We ran r²SCAN+rVV10 on initially bare ZrN(100), after adsorbing 2.4 H per nm² (0.84 nm² cell) and found that its Q_Bader (mean) of added H bound to 1 Zr is -0.62 e and its average H-Zr distance for added H with 1 bonded Zr neighbors is 1.926 Å.

We ran r²SCAN+rVV10 on hydroxylated monoclinic ZrO2(001), with 7.5 bridging OH per nm², after adsorbing 3.7 HF per nm² (1.07 nm² cell) and found that its Q_Bader (mean) of added H bound to 1 O is 0.61 e and its average H-O distance for added H with 1 bonded O neighbors is 0.964 Å.

When initially bare Au(111), after adsorbing 3.4 Cl per nm² (0.87 nm² cell) is calculated with r²SCAN+rVV10, the average net Bader charge of Cl adatoms in fcc hollows, each bound to 3 Au is -0.41 e and the mean bond length d_Cl–Au of an fcc-site Cl adatom bonded to 3 Au is 2.645 Å.

When initially bare Mo(211), after adsorbing 12.4 N per nm² (0.97 nm² cell) is calculated with r²SCAN+rVV10 (remark: a rebuilt layer, which a real surface needn't reach; r2SCAN+rVV10's magnetism here may be an artefact), the Q_Bader (mean) of added N bound to 3 Mo is -1.25 e and the average N-Mo distance for added N with 3 bonded Mo neighbors is 1.994 Å.